## 21R-SiC, temperature: 300 K
r²SCAN results
phonon frequency at which cumulative κ_lat reaches 50% of the total: 173 1/cm
phonon frequency at which cumulative κ_lat reaches 90% of the total: 361 1/cm

## LiFeP2O7 [P2_1, No. 4], temperature: 600 K
r2SCAN+U results
phonon frequency at which cumulative κ_lat reaches 50% of the total: 60 1/cm
phonon frequency at which cumulative κ_lat reaches 90% of the total: 183 1/cm